Simulation summary

an extra N atom in amorphous Mo2C, mean over cells, at the highest saddle of the easiest endless path by r²SCAN (remark: a learned potential made the glass) → distance from N to the nearest host atom 1.91 Å, coordination number of N 3.7